Simulation summary

According to DFT-PBEsol, CdHgZn₂Se₄ (space group #8) (-1% uniaxial strain along [100]) has a wavenumber of the lowest-lying optical phonon at the Brillouin zone centre (negative if imaginary) of 23.80 cm-1.
At the DFT-PBEsol level, Hf₂V₃Pt (space group #166) (-0.75% uniaxial strain along [0001]) shows a wavenumber of the lowest-lying optical phonon at the Brillouin zone centre (negative if imaginary) of 114.6 cm-1.
At the HISS level, HfTiSi (space group P4/nmm) (+0.8% uniaxial strain along [110]) shows a wavenumber of the lowest-lying optical phonon at the Brillouin zone centre (negative if imaginary) of 111.0 cm-1.
At the DFT-HSE06 level, FeCo2AlC (space group P4/mmm) (+1% biaxial strain in the (100) plane) (remark: doubtful: the reference from which the result counts may be unsound) shows a wavenumber of the lowest-lying optical phonon at the Brillouin zone centre (negative if imaginary) of -57.93 cm-1.
According to SevenNet-0 (machine-learned potential), Ti₂CuAl₈ (space group #123) has a wavenumber of the lowest-lying optical phonon at the Brillouin zone centre (negative if imaginary) of 72.96 cm-1.
According to PET-MAD-S 1.6 (machine-learned potential), Na₂HfF₆ (sodium hexafluorohafnate) (space group #189) has a wavenumber of the lowest-lying optical phonon at the Brillouin zone centre (negative if imaginary) of 55.53 cm-1.
According to rVV10, SnPb₂O₄ (space group #1) (+4.5% biaxial strain in the (001) plane, other dimensions held) has a wavenumber of the lowest-lying optical phonon at the Brillouin zone centre (negative if imaginary) of 45.12 cm-1.
According to DFT-PBEsol, Cs₃TaS₂Se₂ (space group #42) has a wavenumber of the lowest-lying optical phonon at the Brillouin zone centre (negative if imaginary) of 34.74 cm-1.